Computed values

1. Nb4Au (C2/m, No. 12): HSE06 lowest Γ-point phonon frequency excluding acoustic modes (imaginary reported as negative) 62.53 cm-1
2. RhNiZn2 (P4/mmm, No. 123): r2SCAN lowest Γ-point phonon frequency excluding acoustic modes (imaginary reported as negative) 87.13 cm-1, basal-plane ρ_e-ph at room temperature 4.156 μΩ-cm, phonon-induced electrical resistivity in the c direction at room temperature 4.612 μΩ-cm, EPC constant λ 0.092, electron mean free path at room temperature 33.39 nm